DFT results

compound  symmetry  method  result  expt.
C12H18MnO14S2  P-1  r²SCAN+U+rVV10  rate of change of the band gap with pressure -175 meV/GPa; calculated volume deformation potential of the band gap aV 2.78 eV; calculated direct band gap deformation potential ∂Eg,dir/∂ln V 2.89 eV; slope of ln(magnetic moment) vs. ln(volume) 0.00; bulk modulus B 16.0 GPa  -
orthorhombic FeSi2  -  r2SCAN  rate of change of the band gap with pressure 15.2 meV/GPa; calculated volume deformation potential of the band gap aV -2.99 eV; calculated direct band gap deformation potential ∂Eg,dir/∂ln V -3.43 eV; bulk modulus B 197 GPa  bulk modulus = 243.5 GPa
La2ScTiS6  P21/c  r2SCAN  rate of change of the band gap with pressure -18.7 meV/GPa; calculated volume deformation potential of the band gap aV 1.49 eV; calculated direct band gap deformation potential ∂Eg,dir/∂ln V 1.45 eV; slope of ln(magnetic moment) vs. ln(volume) 0.49; bulk modulus B 79.6 GPa  -
SrMgCr2O8  P-3m1  r2SCAN  rate of change of the band gap with pressure 4.0 meV/GPa; calculated volume deformation potential of the band gap aV -0.27 eV; calculated direct band gap deformation potential ∂Eg,dir/∂ln V -0.27 eV; bulk modulus B 68.2 GPa  -